PBEsol ΔSCF on r²SCAN+rVV10 geometries run on clean (0001)-oriented α-Al2O3 surface, C atom (in C3H9OSi; bonded to 3 H and Si; one of 2 alike) of reacted SiMe3(OMe) (split into C3H9OSi (on Al and O) and CH3 (on Al)), coverage 0.73 per nm² (remark: not checked against measurements; other products may be lower) finished: core-level C 1s binding-energy shift (relative to C bonded to 3 H and Si in gaseous SiMe3(OMe)) = -0.38 eV
RPBE ΔSCF on r²SCAN+rVV10 geometries run on clean Ru(0001), C atom (bonded to 2 H and 2 C; one of 2 alike) of intact adsorbed BuNH2, coverage 0.99 per nm² (remark: not checked against measurements) finished: core-level C 1s binding-energy shift (relative to C bonded to 2 H and 2 C in gaseous BuNH2, 1.52 and 1.52 Å from its heavy neighbours, after adding the adsorbate-free surface's work function) = -0.86 eV
HSE06 ΔSCF on r²SCAN+rVV10 geometries run on chlorine-passivated Si(100)-2×1 surface with a single Cl on every dimer atom, C atom (in CH3AlCl; bonded to 3 H and Al) of reacted AlMe2Cl (split into CH3AlCl2 (with Cl from the slab, with no bond to the surface) and CH3 (on Si)), coverage 0.85 per nm² (remark: not checked against measurements; other products may be lower) finished: C 1s core-level shift with respect to C bound to 3 H and Al in gaseous dimethylaluminum chloride = -0.83 eV
r²SCAN ΔSCF on r²SCAN+rVV10 geometries run on Mo(110), with half a layer of O in threefold hollows (2×1), C atom (bonded to 2 N, and to Mo of the surface) of intact adsorbed 1,3-dimethylimidazol-2-ylidene, coverage 0.89 per nm² (remark: not checked against measurements) finished: core-level C 1s binding-energy shift (relative to C bonded to 2 N in gaseous IMe, after adding the adsorbate-free surface's work function) = 0.65 eV, initial-state part of the C 1s shift (relative to C bonded to 2 N in gaseous IMe, after adding the adsorbate-free surface's work function) = 3.35 eV, final-state (screening) part of the C 1s shift (relative to C bonded to 2 N in gaseous IMe, after adding the adsorbate-free surface's work function) = -2.70 eV
r²SCAN ΔSCF run on diamond (C), substitutional Hf dopant, charge 0, atom: C with 4 C at 1.53 to 1.59 Å and 1 Hf at 2.59 Å, 2.6 Å from the defect (remark: such values missed their lab check) finished: ΔEB(C 1s) relative to the perfect crystal = 0.52 eV, initial-state C 1s binding-energy shift with respect to the pristine crystal = 0.68 eV, screening contribution to the C 1s binding-energy shift with respect to the pristine crystal = -0.16 eV
HSE06 ΔSCF on r²SCAN+rVV10 geometries run on low-cristobalite SiO2 (101) facet terminated by single silanols at 4.9/nm², C atom (in a molecule with no bond to the surface; bonded to H and 2 O) of intact adsorbed HCOOH, coverage 0.61 per nm² (remark: not checked against measurements; less sure, as electrons probably drifted into a level that the hole pulls down) finished: C 1s binding energy shift vs. gaseous HCOOH (reference C bonded to H and 2 O) = -0.14 eV
RPBE ΔSCF on r²SCAN+rVV10 geometries run on clean Pt(111), C atom (in CO; bonded to O, and to 3 Pt of the surface) of the adsorbed product of the step Ru(dmbd)(CO)3 → Ru(dmbd)(CO)2* + CO* (dmbd = 2,3-dimethylbutadiene), coverage 0.94 per nm² (remark: not checked against measurements; the program warned about the relaxation's electronic state; the product may have lower forms) finished: C 1s core-level shift (work function of the adsorbate-free surface added) with respect to C bound to O and Ru in gaseous Ru(dmbd)(CO)3 = -1.44 eV
r²SCAN ΔSCF run on monoclinic HfO2 [P21/c], complex formed by a C dopant on an O site and an O vacancy, charge 0, on the O site with 3 Hf at 2.04 to 2.14 Å and the O site with 4 Hf at 2.14 to 2.25 Å, atom: C with 4 Hf at 2.08 to 2.24 Å and 1 O at 2.69 Å, part of the defect (remark: such values missed their lab check) finished: C 1s core-level shift with respect to the carbon interstitial in the +4 charge state = -11.43 eV, C 1s BE shift due to initial-state effects, relative to the C_i defect at q = +4 = -9.89 eV, final-state relaxation contribution to the C 1s BE shift (reference: C interstitial at charge +4) = -1.54 eV
PBEsol ΔSCF on r²SCAN+rVV10 geometries run on Ir(111) surface with a 1/4 ML (2×2) oxygen overlayer in fcc hollow sites, C atom (in C9H15Pt; bonded to 3 H and Pt; 4.0 Å above the adsorbate-free surface's top heavy atom; one of 2 alike) of the adsorbed product of the step Pt(MeCp)Me3 → C9H15Pt* + H* (Pt(MeCp)Me3 dissociates at a C-H bond of the ring's methyl), coverage 0.98 per nm² (remark: not checked against measurements; the product may have lower forms; a charge-transfer final state, so the main line may lie higher) finished: C 1s CLS vs. C bonded to 3 H and Pt in gaseous (CH3C5H4)Pt(CH3)3, aligned to the vacuum level by adding the adsorbate-free slab's work function = 0.30 eV
RPBE ΔSCF on r²SCAN+rVV10 geometries run on clean Co(0001), C atom (bonded to 3 H and S) of intact adsorbed MeSH, coverage 1.19 per nm² (remark: not checked against measurements; at best metastable, as a reacted form is lower) finished: core-level C 1s binding-energy shift (relative to C bonded to 3 H and S in gaseous MeSH, after adding the adsorbate-free surface's work function) = -1.74 eV
r²SCAN ΔSCF on r²SCAN+rVV10 geometries run on bare AlN(10-10), C atom (bonded to 3 H and Al, and to Al of the surface) of intact adsorbed AlMe2Cl, coverage 1.08 per nm² (remark: not checked against measurements; at best metastable, as a reacted form is lower) finished: C 1s core-level shift with respect to C bound to 3 H and Al in gaseous dimethylaluminum chloride = -0.60 eV, initial-state part of the C 1s shift (relative to C bonded to 3 H and Al in gaseous AlMe2Cl) = 0.85 eV, final-state (screening) part of the C 1s shift (relative to C bonded to 3 H and Al in gaseous AlMe2Cl) = -1.45 eV
HSE06 ΔSCF on r²SCAN+rVV10 geometries run on bare a-InGaZnO4, C atom (in CH3AlCl; bonded to 3 H and Al) of reacted AlMe2Cl (split into CH3AlCl (on O) and CH3 (on O)), coverage 0.86 per nm² (remark: not checked against measurements; one small patch, and a learned potential made the glass; other products may be lower) finished: C 1s core-level shift with respect to C bound to 3 H and Al in gaseous dimethylaluminum chloride = -0.47 eV